* amorphous SiBCN with 8% H (modelled as Si28B24N54C8H10), one Ne atom, at one cell's bottleneck, in a ring of 8 Si, 3 B and 11 N atoms, centred 1.97 Å from the nearest atom of the undisturbed glass, closest contact Ne to H 2.06 Å: rev-vdW-DF2 on r²SCAN+rVV10 geometries (remark: not checked against measurements; the glass is a bond-switching model) E_a for permeation (highest transition state on the easiest route through the glass vs. the free gas) 0.53 eV, E_a for diffusion (highest transition state on the easiest route through the glass vs. the most stable site) 0.66 eV
* aqueous cleavage of the Zn-O bond of Zn(OH)(H2O)2-OSn(OH)3 (a cluster model of an oxide of In, Ga, Zn or Sn, such as IGZO or ITO) by oxalic acid, plus 3 explicit H2O, etchant conc. 1 M, route beginning with attachment of the incoming group to the metal: ωB97M-V/SMD//B3LYP-D4 (remark: this method missed its lab check; the change with temperature is unreliable; the vibrations don't confirm a saddle; the metal has fewer neighbors than in many solids, so may react far more easily than its film; the metal may hold too few waters; ωB97M-V's barriers on metals are below measured ones; forms with a further bridge, which can be much lower, were left out) maximum Gibbs energy rise from the reactants or any minimum to a later transition state at 80 °C 51.0 kJ mol⁻¹, log10 of the Eyring rate constant per bond (s⁻¹) at 80 °C and 1 M etchant 5.3
* OH-terminated amorphous Al2O3 (7.2 OH nm⁻²), MoOCl4 adsorbed on a full inhibitor layer of aniline (bound by aniline + OH* → C6H6N* + H2O; 4.5 per nm²), simulation cell cross-section 1.11 nm²: r²SCAN+rVV10 (remark: one patch of a glass that a learned potential made; the adsorbed precursor is ionized, so this holds only at about one per cell; the slab has a lower form) closest approach of the molecule's Cl to any inhibitor H atom 2.81 Å, vertical position of the precursor's Mo atom relative to the topmost non-hydrogen atom of the unperturbed layer, positive above 2.0 Å, net Bader charge on the adsorbed molecule -0.49 e
* pseudomorphic Mo on bare cubic TaN(100): r²SCAN+rVV10 (remark: this method missed its lab check on wetting; includes a change of the substrate itself; a soft, vacancy-free slab, unlike the real crystal; the slab's layers can slide, which moves energies by 0.2 eV) energy cost per atom of growing monolayer 3 from strain-free bulk metal 0.14 eV
* m-HfO2, Y_Hf, charge state -1, free-carrier scattering neglected, defect concentration 1 × 10²⁰ cm⁻³, directionally averaged: HSE06 (partly with r²SCAN force constants) + T-matrix and Boltzmann transport (remark: the same calculation in r2SCAN missed its lab check on dopants that give free carriers; the defect's scattering is probably a little low; the host's anharmonic force constants fit less well than usual) 300 K lattice thermal conductivity with phonon MFPs boundary-limited to 20 nm 5.08 W/m-K, 300 K lattice thermal conductivity with phonon MFPs boundary-limited to 100 nm 7.88 W/m-K, 300 K lattice thermal conductivity with phonon MFPs boundary-limited to 1000 nm 10.9 W/m-K
* beta-N4Si3, V_N-Al_Si associate, charge state +2, at the N site with 3 Si neighbors at 1.73 Å: DFT (r2SCAN) Q_N (Bader, single atom at r = 3.7 Å from the defect centre) -2.32 e, average net Bader charge of 2 nitrogen atoms at a distance of 3.8 Å from the defect centre -2.30 e, Q_N (Bader, single atom at r = 4.0 Å from the defect centre) -2.29 e
* OH-terminated amorphous SiO2 (4.1 OH nm⁻²), reaction [C5H9O2]* + HfCl4 → Cl* + [C5H9O2]HfCl3 at a full inhibitor layer of pivalic acid (bound by tBuCOOH + OH* → C5H9O2* + H2O; 2.8 per nm²), cell footprint 1.45 nm², gas pressure set to 10 Pa: transition-state theory on HSE06-D3(BJ)//r²SCAN+rVV10 (remark: not checked against measurements; a higher saddle may lie on the way; one patch of a glass that a learned potential made; the slab has a lower form; with estimated vibrations) common logarithm of the net per-site reaction rate in s⁻¹ at 150 °C, competition from other reactions ignored -2.0, common logarithm of the net per-site reaction rate in s⁻¹ at 250 °C, competition from other reactions ignored -1.5, common logarithm of the net per-site reaction rate in s⁻¹ at 350 °C, competition from other reactions ignored -1.4
* MoO2(CH3)I_ads on molybdenum (111): r²SCAN+rVV10//rev-vdW-DF2 (remark: the same calculation in rev-vdW-DF2 missed its lab check) E_f [Mo(s)/CH4(g)/HI(g)/H2O(g)/H2(g) references] -5.46 eV
* porous OSG (SiCOH) with CH3/Si = 2/3 (Si27C18O45H54 cell), reaction Si-CH3 + HCl → Si-Cl + CH4 of one molecule with one Si-CH3 bond, cleavage product of one typical scissile bond (1.83 Å), from attack at Si bearing 3 O and 1 C, leaving-group C attached to 3 H and 1 Si at 110°, 111° and 111° to the original bond: r²SCAN+rVV10 (remark: the glass is a bond-switching model) interatomic distance from the attacked Si center to the Cl of the reacting molecule 2.02 Å
* non-crystalline In–Ga–Zn oxide with [In]:[Ga]:[Zn] = 2:1:1, H atom (of a hydroxyl; nearest O at 0.976 and 2.07 Å; its O has In at 2.14 Å (which has 5 O), In at 2.35 Å (6 O), In at 2.41 Å (6 O)) at interstitial H (charge -1; as a hydroxyl; nearest metals In at 2.4 Å, In at 2.6 Å, Zn at 2.6 Å, In at 2.6 Å and In at 3.3 Å): DFT (r2SCAN) (remark: such values missed their lab check, which had only other elements; a learned potential made the glass; it may ionize in a larger cell; metals trap two of the electrons, and in HSE06 such forms are almost never as stable as charge +1) C_Q (e²qQ/h) of ²H 0.264 MHz, EFG asymmetry parameter η 0.01
* Si(001)-(2×1) with H on the surrounding sites and one As atom in the nearest non-bonded equivalent top-layer site, reaction SiHCl3(g) → SiHCl2* + Cl* (dissociative adsorption) at the two atoms of one dimer (bare Si and bare Si), As left uncapped by H, simulation cell 2.36 nm² in area: r²SCAN+rVV10 R(Si-Si) in the transition-state geometry, new bond 3.08 Å, transition-state interatomic distance of the Cl–Si bond made in the reaction 2.40 Å, TS bond length of the Si–Cl bond that is cleaved 2.17 Å, lower bound on the imaginary mode frequency at the first-order saddle point 100 cm^-1
* one Pt atom on free-standing monolayer 1H-MoTe2 with O in place of one Te of the upper face, where it lands from below: r²SCAN+rVV10 Pt Bader charge -0.50 e, Hirshfeld spin population of Pt, N↑ − N↓ 0.00 Bohr magnetons, total magnetic moment 0 Bohr magnetons, shortest Pt-Te distance 2.51 Å, shortest Pt-Mo distance 2.84 Å
* bare Pt(111), HfCl4 adsorbed on a full inhibitor layer of trimethoxy(propyl)silane (bound by Si(nPr)(OMe)3 → SiC6H15O3* + ½ H2; 1.8 per nm²), less one molecule per cell,, 1.67 nm² cell: transition-state theory on rev-vdW-DF2//r²SCAN+rVV10 (remark: not checked against measurements; with estimated vibrations) Arrhenius activation energy of molecular desorption at 250 °C 2.06 eV, log10 of the molecular desorption rate constant in s⁻¹ at 150 °C -7.4, log10 of the molecular desorption rate constant in s⁻¹ at 250 °C -2.7, log10 of the molecular desorption rate constant in s⁻¹ at 350 °C 0.5
* gas-phase reaction BBr3 + HCOOH → BBr2OCHO + HBr: PW6B95-D3(BJ)//ωB97X-D3(BJ) (remark: the same calculation in ωB97M-V missed its lab check on activation energies) H(TS) − H(separated reactants) at 298 K on the singlet (S = 0) surface -10.5 kJ mol⁻¹
* amorphous Ga2O3, O atom (bonded to 3 Ga; 3.23 Å from the defect) at an O vacancy (charge 0; the missing O was bonded to 3 Ga; nearest metals Ga at 1.5 Å, Ga at 1.6 Å, Ga at 2.2 Å, Ga at 3.4 Å and Ga at 3.5 Å): DFT (r2SCAN) (remark: not checked against measurements; a learned potential made the glass; with the core hole its sign may differ) O 1s binding energy shift without final-state effects, relative to the O average in the defect-free film 0.05 eV, defect-induced initial-state shift in the O 1s binding energy of the same atom -0.23 eV
* RuAl(110) / TiN(111) (Ti-terminated) coincidence interface containing interstitial F, 1 solute per 1.64 nm², 13:21 surface unit cell match, twist angle 11.3°, TiN strain 1.7% and -1.2%: RPBE (remark: the same calculation in r2SCAN missed its lab check; an idealized interface, with no sites tried inside the TiN; the conductor would break within itself first) solute-induced change in the work of separation per solute atom in the Rice-Wang model, solute on the RuAl side after fracture (negative = embrittling) -1.63 eV
* amorphous SiO_x (x = 1.75) in a supercell of composition Si40O70, one Ar atom, most favorable site in one cell, center to nearest glass atom 3.38 Å before insertion, shortest contact after insertion 3.41 Å for Ar–O: r²SCAN+rVV10 (remark: not checked against measurements; the glass is a bond-switching model) binding energy of the dissolved species in the host (free gas as zero, negative if bound) -0.28 eV, zero-point energy correction to the solution energy 0.01 eV
* pair of neutral S and V atoms in vacuum, lowest-energy electronic solution found, vs. two non-interacting atoms: scalar-relativistic LDA (remark: not checked against measurements) pair potential V(r) at r = 0.2 Å 7138.8 eV, pair potential V(r) at r = 0.25 Å 4579.6 eV, pair potential V(r) at r = 0.3 Å 3031.5 eV, pair potential V(r) at r = 0.35 Å 2059.7 eV, pair potential V(r) at r = 0.4 Å 1451.2 eV, pair potential V(r) at r = 0.45 Å 1055.3 eV
* GaN, V_Ga-Al_Ga associate, charge -2, spin 1/2, about C1 symmetry, nucleus: Ga with 4 N at 1.92 to 1.95 Å, 1.93 Å from the atom with the most spin: DD-PBE0 on HSE06 geometries (remark: the isotropic part lacks core polarization) A_iso(⁶⁹Ga) -92.2 MHz, Ga-69 dipolar hyperfine constant A_dip (A∥ = A_iso + 2A_dip) 3.16 MHz
* (001) face of bare monoclinic WO3, ordered monolayer of the carboxylic acid C13H10O2 (R-COOH → RCOO* + H*, R = biphenyl-4-yl, H* on a surface anion), 1.84 molecules per square nanometre, with 1 in the computational cell: optB88-vdW on rev-vdW-DF2 geometries (remark: not checked against measurements; protons moved, so the layer isn't quite the equation's product) average reaction energy per adsorbate (uncoated surface and gas as reference, negative = favourable) -2.01 eV
* Al substituting for Sc at the Σ5 (310)[001] symmetric tilt grain boundary in L12 Al3Sc, 0.95 solute atoms per nm²: RPBE (remark: not checked against measurements) segregation energy from the same sort of site in bulk Al3Sc (negative if bound) at the most stable site -0.78 eV
* the gas-phase dissociative electron attachment e⁻ + AlOCl → AlCl⁻ + O: ωB97M-V//ωB97X-D3(BJ) (remark: not checked against measurements) 0 K thermochemical threshold energy 4.16 eV
* carbon-doped oxide (SiCOH) with one CH3 per Si (amorphous Si22C22O33H66 model), 5 cells, 143 atoms per cell: PBE0-D3(BJ) on r²SCAN+rVV10 geometries (remark: the glass is a bond-switching model) calculated median energy gap at the Gamma point, counting tail states 7.60 eV
* gaseous MoCl3Br2, name: dibromotrichloromolybdenum: ωB97X-D3(BJ) E_ZPE 0.169 eV, harmonic wavenumber of the lowest-frequency vibration 20 cm^-1, largest harmonic wavenumber 472 cm^-1
* bare NiAl(110), N atom (bonded to 2 H, and to Al and Ni of the surface) of intact adsorbed NH2, coverage 1.08 per nm²: r²SCAN ΔSCF on r²SCAN+rVV10 geometries (remark: not checked against measurements) ΔE_B(N 1s) relative to N bound to 3 H in NH3(g), with the adsorbate-free work function φ added to the Fermi-referenced E_B -2.69 eV, nitrogen 1s chemical shift (initial-state part, relative to nitrogen bonded to 3 H in NH3 vapour, after adding the work function of the surface without adsorbates) 1.56 eV, final-state (FS) term of the N 1s CLS (ref. N bound to 3 H in NH3 gas, adsorbate-free surface WF added) -4.25 eV
* Co(0001) (clean surface), In atom (in CH3In; bonded to C, and to 3 Co of the surface) of reacted InMe3 (split into CH3In (on Co) and 2 × CH3 (on Co)), areal coverage of 1.19 per square nanometer: r²SCAN on r²SCAN+rVV10 geometries (remark: other products may be lower) atoms-in-molecules (AIM) charge on In in the ground state 0.64 e, net Bader charge of the core-ionized indium atom, core-hole charge included 0.53 e, ΔN_Bader of the adsorbate (core-hole state minus ground state, overestimates charge transfer) 1.10
* aqueous conversion of [Mn(HO2)2(H2O2)(OH)(H2O)2] (octahedral, quintet, ligand bound by 2 O and 1 OH, protonated at O ×3 and coordinated O) to [Mn(HO2)3(H2O)2] (square pyramidal, quintet, ligand bound by 3 O, protonated at O ×3), balanced by liquid water; ligand, in any protonation state: peroxide: ωB97M-V/SMD//B3LYP-D4 with no outer waters (remark: not checked against measurements) ΔG⦵ at 25 °C -4.5 kJ mol⁻¹
* interstitial H in amorphous In-Ga oxide (In:Ga = 2:1), 180-atom sample no. 7, Fermi level at the conduction band minimum, against ½H2: hybrid DFT (HSE06) (remark: a learned potential made the glass; not checked against measurements) site-minimum formation energy, charge +1 -1.50 eV, formation energy of the charge -1 defect at its most stable site, with only hydrides counted in the -1 state 0.82 eV, minimum E_form over sites (q = -1, hydroxyl next to 2 trapped electrons) 0.75 eV
* hydroxylated bixbyite Y2O3(111) slab with 3.1 OH_br per nm² plus 3.1 adsorbed HF per nm², 1.94 nm^2 surface supercell: r²SCAN+rVV10 (remark: a rebuilt layer, which a real surface needn't reach) no. of broken back bonds (whole cell) 1
* one Ni adatom on free-standing graphene with an isolated C vacancy at a biaxial tensile strain of 6%: rev-vdW-DF2 on r²SCAN+rVV10 geometries (remark: the same calculation in r2SCAN+rVV10 missed its lab check) binding energy at the most stable site, relative to the free atom (positive = bound) 7.65 eV, energy relative to an adatom on the pristine sheet at its deepest site -5.50 eV
* ionic dissociation of C2H2O4 in liquid H2O yielding C2HO4⁻ + H⁺, ligand, in any protonation state: oxalate: ωB97M-V/SMD//B3LYP-D4 with 12 explicit outer waters (remark: the method's mean absolute error on like measurements is 1.1 log units) acidity constant pK_a at 25 °C 0.9, standard Gibbs free energy of reaction at 25 °C 5.0 kJ mol⁻¹
* amorphous In-Zn oxide (In:Zn = 1:5), O atom (bonded to 4 Zn; 3.02 Å from the defect) at an O vacancy (charge 0; the missing O was bonded to 1 In and 3 Zn; nearest metals Zn at 1.7 Å, Zn at 1.8 Å, Zn at 2.1 Å, In at 2.2 Å and Zn at 2.9 Å): HSE06 on r²SCAN geometries (remark: such values missed their lab check; a learned potential made the glass; it may ionize in a larger cell) ¹⁷O quadrupole coupling constant (C_Q) -2.61 MHz